Within binary-encounter-Bethe (BEB) theory on Hartree-Fock orbitals with an ωB97M-V threshold, gaseous TiPh(OMe)3 (name: trimethoxo(phenyl)titanium) (remark: not checked against measurements) is found to have a maximum total electron-impact ionization cross section of 28.5 Å² and an electron energy at the ionization cross section maximum of 80 eV.

Within binary-encounter-Bethe (BEB) theory on Hartree-Fock orbitals with an ωB97M-V threshold, gaseous B(OiPr)3 (name: triisopropoxyborane) (remark: this method missed its lab check) is found to have a maximum total electron-impact ionization cross section of 29.2 Å².

Within binary-encounter-Bethe (BEB) theory on Hartree-Fock orbitals with an ωB97M-V threshold, gaseous In(OH)3 (name: trihydroxoindium) (remark: this method missed its lab check) is found to have a maximum total electron-impact ionization cross section of 9.58 Å².

gaseous AlBr3(PMe3) (name: tribromo(trimethylphosphine)aluminium) was studied in binary-encounter-Bethe (BEB) theory on G0W0 levels//ωB97X-D3(BJ) (remark: this method missed its lab check), where its maximum total electron-impact ionization cross section equals 29.0 Å².

gaseous HCOCl (name: formyl chloride) was studied in binary-encounter-Bethe (BEB) theory on G0W0 levels//ωB97X-D3(BJ) (remark: this method missed its lab check), where its maximum total electron-impact ionization cross section equals 6.73 Å².

gaseous WH2Cl2 (name: dichlorodihydridotungsten) was studied in binary-encounter-Bethe (BEB) theory on G0W0 levels//ωB97X-D3(BJ) (remark: not checked against measurements), where its maximum total electron-impact ionization cross section equals 13.1 Å² and its electron energy at the ionization cross section maximum equals 67 eV.

Within binary-encounter-Bethe (BEB) theory on G0W0 levels//ωB97X-D3(BJ), gaseous Si(NiPr2) (name: (diisopropylamido)silicon) (remark: this method missed its lab check) is found to have a maximum total electron-impact ionization cross section of 23.9 Å².

gaseous NbF4(NEtMe) (name: (ethylmethylamido)tetrafluoroniobium) was studied in binary-encounter-Bethe (BEB) theory on G0W0 levels//ωB97X-D3(BJ) (remark: not checked against measurements), where its maximum total electron-impact ionization cross section equals 19.0 Å² and its electron energy at the ionization cross section maximum equals 94 eV.